First-principles data

tetragonal Ag3LaCa4 (I4/mcm) was studied in DFT (r2SCAN), where its net magnetic moment equals 0.00 μB/atom.
monoclinic ScBr3 (C2/c) was studied in r2SCAN+rVV10, where its net magnetic moment equals 0.00 μB/atom.
Within r2SCANh, monoclinic SnCdLu2O6 (Pm) is found to have a net magnetic moment of 0.00 μB/atom.
Within DFT (r2SCAN), orthorhombic FeNbSi (Pnma) is found to have a net magnetic moment of 0.00 μB/atom.
rhombohedral Hf3Rb4O8 (R-3m) was studied in DFT (r2SCAN), where its net magnetic moment equals 0.00 μB/atom.
Within DFT (r2SCAN), orthorhombic Be2Ni2MnHf (Cmmm) is found to have a net magnetic moment of 0.51 μB/atom.
Within DFT (r2SCAN), FeCr3O6 (R3) is found to have a net magnetic moment of 0.40 μB/atom.
Within rev-vdW-DF2, TlCdClF2 (P4mm) is found to have a net magnetic moment of 0.00 μB/atom.
Within DFT (r2SCAN), Ni5CuP (P4/mmm) is found to have a net magnetic moment of 0.00 μB/atom.
Within DFT (PBE), tetragonal Ni2ErGe2 (I4/mmm) (remark: 4f moments left out) is found to have a net magnetic moment of 0.00 μB/atom.
Within r2SCANh, monoclinic TiMgLu2O6 (P21/c) is found to have a net magnetic moment of 0.00 μB/atom.
Within DFT (PBE), cubic AlRuZrSc (F-43m) is found to have a net magnetic moment of 0.00 μB/atom.